First-principles data

Compound; Symmetry; Case; Method; Result
vanadium disilicide (VSi2); F222; spin-orbit: if heavy; isotropic Eliashberg theory in r²SCAN; superconducting critical temperature Tc (isotropic Migdal–Eliashberg, r2SCAN, with any spin–orbit coupling correction) 0.1 K
Sc3AlN; Pm-3m; -; isotropic Eliashberg theory in r²SCAN; superconducting critical temperature Tc (isotropic Migdal–Eliashberg, r2SCAN, with any spin–orbit coupling correction) 0.0 K
Li4C4Bi; R-3m; spin-orbit: if heavy; Eliashberg theory (on r²SCAN's linear response, with PBEsol's spin-orbit correction); "superconducting critical temperature Tc (isotropic Migdal–Eliashberg, r2SCAN, with any spin–orbit coupling correction) 1.1 K; superconducting transition temperature from anisotropic Eliashberg theory in r2SCAN, including any correction for spin-orbit coupling 1.1 K; electron-phonon mass enhancement parameter λ at the r2SCAN level, after any spin-orbit coupling correction 0.42; logarithmic average phonon frequency ω_log in r2SCAN, including any spin-orbit correction 60.0 meV; Sommerfeld coefficient γ (r2SCAN, SOC-corrected where applicable) 2.67 mJ/(mol K²); defect-free London length λL calculated with r2SCAN, including the spin-orbit correction if any 68 nm"
ScCoB4; Cmmm; spin-orbit: if heavy; isotropic Eliashberg theory in r²SCAN; superconducting critical temperature Tc (isotropic Migdal–Eliashberg, r2SCAN, with any spin–orbit coupling correction) 0.0 K
V3BN; Pnma; -; isotropic Eliashberg theory in r²SCAN; superconducting critical temperature Tc (isotropic Migdal–Eliashberg, r2SCAN, with any spin–orbit coupling correction) 1.4 K
InMoSe2; P6_3/mmc; spin-orbit: if heavy; isotropic Eliashberg theory in r²SCAN; superconducting critical temperature Tc (isotropic Migdal–Eliashberg, r2SCAN, with any spin–orbit coupling correction) 7.2 K
NiAlSi; P4_2/mmc; spin-orbit: if heavy; isotropic Eliashberg theory in r²SCAN; superconducting critical temperature Tc (isotropic Migdal–Eliashberg, r2SCAN, with any spin–orbit coupling correction) 0.0 K
TcRuSi; I4mm; spin-orbit: if heavy; isotropic Eliashberg theory in r²SCAN; superconducting critical temperature Tc (isotropic Migdal–Eliashberg, r2SCAN, with any spin–orbit coupling correction) 6.7 K
YNiB2; Pnma; spin-orbit: if heavy; isotropic Eliashberg theory in r²SCAN; superconducting critical temperature Tc (isotropic Migdal–Eliashberg, r2SCAN, with any spin–orbit coupling correction) 3.7 K
YB2C2; P4/mbm; spin-orbit: if heavy; isotropic Eliashberg theory in r²SCAN; superconducting critical temperature Tc (isotropic Migdal–Eliashberg, r2SCAN, with any spin–orbit coupling correction) 2.6 K
ZnPt3O4; P-43n; spin-orbit: if heavy; Eliashberg theory (on r²SCAN's linear response, with PBEsol's spin-orbit correction); "superconducting critical temperature Tc (isotropic Migdal–Eliashberg, r2SCAN, with any spin–orbit coupling correction) 0.0 K; superconducting transition temperature from anisotropic Eliashberg theory in r2SCAN, including any correction for spin-orbit coupling 0.0 K; λ 0.16; logarithmically averaged phonon energy ħω_log 18.5 meV; Sommerfeld coefficient γ (r2SCAN, SOC-corrected where applicable) 5.62 mJ/(mol K²); λ⟨ω²⟩ (r2SCAN, with any SOC correction) 198 meV²"
CoNi4Zn2Si8; I4/mmm; spin-orbit: if heavy; isotropic Eliashberg theory in r²SCAN; superconducting critical temperature Tc (isotropic Migdal–Eliashberg, r2SCAN, with any spin–orbit coupling correction) 0.4 K
YTc4Si2; Cmmm; spin-orbit: if heavy; isotropic Eliashberg theory in r²SCAN; superconducting critical temperature Tc (isotropic Migdal–Eliashberg, r2SCAN, with any spin–orbit coupling correction) 7.5 K
NaPt2Be2; I4/mmm; spin-orbit: if heavy; Eliashberg theory (on r²SCAN's linear response, with PBEsol's spin-orbit correction); "superconducting critical temperature Tc (isotropic Migdal–Eliashberg, r2SCAN, with any spin–orbit coupling correction) 3.7 K; superconducting transition temperature from anisotropic Eliashberg theory in r2SCAN, including any correction for spin-orbit coupling 7.4 K; electron-phonon mass enhancement parameter λ at the r2SCAN level, after any spin-orbit coupling correction 0.70; logarithmic average phonon frequency ω_log in r2SCAN, including any spin-orbit correction 14.6 meV; Sommerfeld coefficient γ (r2SCAN, SOC-corrected where applicable) 4.73 mJ/(mol K²); defect-free London length λL calculated with r2SCAN, including the spin-orbit correction if any 50 nm"
PtRhTe3; P6_3mc; spin-orbit: if heavy; Eliashberg theory (on r²SCAN's linear response, with PBEsol's spin-orbit correction); "superconducting critical temperature Tc (isotropic Migdal–Eliashberg, r2SCAN, with any spin–orbit coupling correction) 0.3 K; superconducting transition temperature from anisotropic Eliashberg theory in r2SCAN, including any correction for spin-orbit coupling 0.4 K; electron-phonon mass enhancement parameter λ at the r2SCAN level, after any spin-orbit coupling correction 0.44; logarithmic average phonon frequency ω_log in r2SCAN, including any spin-orbit correction 10.1 meV; Sommerfeld coefficient γ (r2SCAN, SOC-corrected where applicable) 7.41 mJ/(mol K²); defect-free London length λL calculated with r2SCAN, including the spin-orbit correction if any 72 nm"
ZrRhSi; P-62m; spin-orbit: if heavy; isotropic Eliashberg theory in r²SCAN; superconducting critical temperature Tc (isotropic Migdal–Eliashberg, r2SCAN, with any spin–orbit coupling correction) 3.1 K
Al3B8; Fmmm; spin-orbit: if heavy; isotropic Eliashberg theory in r²SCAN; superconducting critical temperature Tc (isotropic Migdal–Eliashberg, r2SCAN, with any spin–orbit coupling correction) 3.1 K
ScAsS; P3m1; spin-orbit: if heavy; isotropic Eliashberg theory in r²SCAN; superconducting critical temperature Tc (isotropic Migdal–Eliashberg, r2SCAN, with any spin–orbit coupling correction) 0.2 K
Sc2BC2; I4/mmm; spin-orbit: if heavy; isotropic Eliashberg theory in r²SCAN; superconducting critical temperature Tc (isotropic Migdal–Eliashberg, r2SCAN, with any spin–orbit coupling correction) 0.0 K
tungsten diboride (WB2); R-3m; spin-orbit: if heavy; Eliashberg theory (on r²SCAN's linear response, with PBEsol's spin-orbit correction); "superconducting critical temperature Tc (isotropic Migdal–Eliashberg, r2SCAN, with any spin–orbit coupling correction) 2.4 K; superconducting transition temperature from anisotropic Eliashberg theory in r2SCAN, including any correction for spin-orbit coupling 2.9 K; λ 0.52; logarithmically averaged phonon energy ħω_log 29.0 meV; Sommerfeld coefficient γ (r2SCAN, SOC-corrected where applicable) 3.33 mJ/(mol K²); defect-free London length λL calculated with r2SCAN, including the spin-orbit correction if any 36 nm"
Zr2GaN; P6_3/mmc; -; isotropic Eliashberg theory in r²SCAN; superconducting critical temperature Tc (isotropic Migdal–Eliashberg, r2SCAN, with any spin–orbit coupling correction) 0.8 K
Ti4VC4; C2/m; spin-orbit: if heavy; isotropic Eliashberg theory in r²SCAN; superconducting critical temperature Tc (isotropic Migdal–Eliashberg, r2SCAN, with any spin–orbit coupling correction) 0.0 K
Sc3O2S2; C2/m; -; isotropic Eliashberg theory in r²SCAN; superconducting critical temperature Tc (isotropic Migdal–Eliashberg, r2SCAN, with any spin–orbit coupling correction) 3.8 K
Ti5C4H; C2/m; -; isotropic Eliashberg theory in r²SCAN; superconducting critical temperature Tc (isotropic Migdal–Eliashberg, r2SCAN, with any spin–orbit coupling correction) 0.0 K